DFT results

Q: What does r2SCAN give for the (110) surface of Ag2BeGeS4 (space group I-4) (ending in half a plane of AgBe over S)?
A: The surface energy γ is 0.65 J/m^2.

Task: estimate the r2SCAN result for the (110) facet of MgGa2S4 (magnesium gallium sulfide) (space group C2/c) (terminated by S (out of GaS) over Ga (out of GaS), S (out of GaS), Ga (out of GaS) and S).
Answer: surface energy γ 0.27 J/m^2

Task: estimate the r2SCAN result for the (311) facet of B2Rh5Sc2Ti (space group P4/mbm) (terminated by a half layer of Rh over ScRhB).
Answer: surface energy γ 2.22 J/m^2

Q: What does r2SCAN+rVV10 give for the (10-110) facet of hexagonal GST-124 (terminated by Te over Sb)?
A: The surface energy γ is 0.34 J/m^2.

Task: estimate the r2SCAN result for the (101) facet of CuRhS4Si (space group Imma) (terminated by a half layer of Si over Cu).
Answer: surface energy γ 0.92 J/m^2

Q: What does r2SCAN give for the (110) facet of Ga5Mg2 (space group I4/mmm) (terminated by Mg over 4 Ga)?
A: The surface energy γ is 0.92 J/m^2.

Task: estimate the r2SCAN+rVV10 result for the (110) surface of Ga2Te5 (space group I4/m) (ending in half a plane of Te over Te and Te).
Answer: surface energy γ 0.35 J/m^2

Task: estimate the r2SCAN result for the (110) facet of Ca4MgRh (space group C2/c) (terminated by Mg over Ca).
Answer: surface energy γ 0.52 J/m^2